Simulation summary

r2SCAN with HSE06 band edges gives a cerium-for-zinc substitution (Ce_Zn) in ordered ZnSn0.5Si0.5As2 [I-4] (site 2c at 0 0.5 0.25) (remark: further charges may be stable) an unpaired-electron count n_unp at a net charge of +1 of 1 and an unpaired-electron count n_unp at a net charge of -1 of 1.
r2SCAN+rVV10 with HSE06 band edges gives In on Cd's site in CsHoCdTe3 [Cmcm] an unpaired-electron count n_unp at a net charge of +1 of 0.00, an unpaired-electron count n_unp at a net charge of 0 of 1 and an unpaired-electron count n_unp at a net charge of -1 of 0.00.
r2SCAN with HSE06 band edges predicts that a chlorine-for-oxygen substitution (Cl_O) in Mg2Ge3O8 [C2/m] (site 4i at 0.39 0 0.6) (remark: further charges may be stable) has an unpaired-electron count n_unp at a net charge of +1 of 0.00 and an unpaired-electron count n_unp at a net charge of 0 of 1.
r2SCAN with HSE06 band edges predicts that a chlorine-for-oxygen substitution (Cl_O) in Nb3Bi7O18 [P1] (site 1a at 0.12 0.5 0.43) (remark: further charges may be stable) has an unpaired-electron count n_unp at a net charge of +1 of 0.00 and an unpaired-electron count n_unp at a net charge of 0 of 1.
r2SCAN with HSE06 band edges predicts that Si on As's site in LiAsF6 [R-3] (remark: further charges may be stable) has an unpaired-electron count n_unp at a net charge of 0 of 1 and an unpaired-electron count n_unp at a net charge of -1 of 0.00.
r2SCAN with HSE06 band edges predicts that an iron-for-lanthanum substitution (Fe_La) in hexagonal lanthana (remark: further charges may be stable) has an unpaired-electron count n_unp at a net charge of -3 of 2.
r2SCAN+rVV10 with HSE06 band edges gives Ba vacancy in BaMgTe2 [Pnma] (remark: further charges may be stable) an unpaired-electron count n_unp at a net charge of +2 of 0.00, an unpaired-electron count n_unp at a net charge of 0 of 0.00, an unpaired-electron count n_unp at a net charge of -1 of 1 and an unpaired-electron count n_unp at a net charge of -2 of 0.00.
r2SCAN with HSE06 band edges predicts that a vacant yttrium site (Va_Y) in strontium yttrium tantalate [P2_1/c] (remark: further charges may be stable) has an unpaired-electron count n_unp at a net charge of +3 of 0.00, an unpaired-electron count n_unp at a net charge of +2 of 1, an unpaired-electron count n_unp at a net charge of +1 of 0.00, an unpaired-electron count n_unp at a net charge of -2 of 1 and an unpaired-electron count n_unp at a net charge of -3 of 0.00.
r2SCAN with HSE06 band edges gives Si on N's site in Y2(CN2)3 [R-3c] (remark: further charges may be stable) an unpaired-electron count n_unp at a net charge of +3 of 0.00, an unpaired-electron count n_unp at a net charge of +1 of 0.00, an unpaired-electron count n_unp at a net charge of 0 of 1 and an unpaired-electron count n_unp at a net charge of -1 of 0.00.
r2SCAN with HSE06 band edges gives a vacant gallium site (Va_Ga) in ordered In0.25Ga0.75N [Cm] (site 2a at 0.75 0 0.09) (remark: further charges may be stable) an unpaired-electron count n_unp at a net charge of +3 of 0.00, an unpaired-electron count n_unp at a net charge of +2 of 1, an unpaired-electron count n_unp at a net charge of +1 of 0.00, an unpaired-electron count n_unp at a net charge of -1 of 2, an unpaired-electron count n_unp at a net charge of -2 of 1 and an unpaired-electron count n_unp at a net charge of -3 of 0.00.
r2SCAN+rVV10 with HSE06 band edges predicts that Cl on S's site in 3R-MoS2 [R3m] (site 3a at 0 0 0.42) has an unpaired-electron count n_unp at a net charge of +1 of 0.00 and an unpaired-electron count n_unp at a net charge of 0 of 1.
r2SCAN with HSE06 band edges gives a tungsten-for-carbon substitution (W_C) in 4H-silicon carbide (site 2b at 1/3 2/3 0.44) (remark: further charges may be stable) an unpaired-electron count n_unp at a net charge of +3 of 1, an unpaired-electron count n_unp at a net charge of +2 of 0.00, an unpaired-electron count n_unp at a net charge of +1 of 1, an unpaired-electron count n_unp at a net charge of 0 of 0.00 and an unpaired-electron count n_unp at a net charge of -1 of 1.